Calculated properties

1. MgAg3 in I4/mmm: r²SCAN density ρ 8.29 g/cm^3, energy above the convex hull of competing phases -4 meV/atom, cohesive energy (E_coh) 2.71 eV atom⁻¹, total density of states (TDOS) at EF 0.27 per eV per atom
2. LuPdGa2 in Cmcm: optB86b-vdW density ρ 9.88 g/cm^3, energy above the convex hull of competing phases -32 meV/atom, total density of states (TDOS) at EF 0.38 per eV per atom
3. Cu2Al2Te3S in C2: r²SCAN density ρ 4.99 g/cm^3, energy above the convex hull of competing phases 35 meV/atom, cohesive energy (E_coh) 3.62 eV atom⁻¹
4. Zr2Ga3 in Fdd2: r²SCAN density ρ 7.25 g/cm^3, energy above the convex hull of competing phases -3 meV/atom, cohesive energy (E_coh) 4.66 eV atom⁻¹, total density of states (TDOS) at EF 0.46 per eV per atom
5. ZnBeSe2 in I-42d: r²SCAN density ρ 4.88 g/cm^3, energy above the convex hull of competing phases 10 meV/atom, cohesive energy (E_coh) 3.47 eV atom⁻¹
6. LaTaN3 in P21/c: r²SCAN density ρ 8.79 g/cm^3, energy above the convex hull of competing phases 59 meV/atom, cohesive energy (E_coh) 6.62 eV atom⁻¹
7. HfTe2 in P-3m1: vdW-DF3-opt2 density ρ 8.12 g/cm^3, energy above the convex hull of competing phases -88 meV/atom, total density of states (TDOS) at EF 0.29 per eV per atom
8. KPbPS4 in Pnma: r2SCAN+rVV10 density ρ 3.77 g/cm^3, energy above the convex hull of competing phases -30 meV/atom, cohesive energy (E_coh) 3.66 eV atom⁻¹ [observed: KPbPS4 (orthorhombic): density 3.665 g/cm³ (single crystal, calculated from lattice parameters, X-ray)]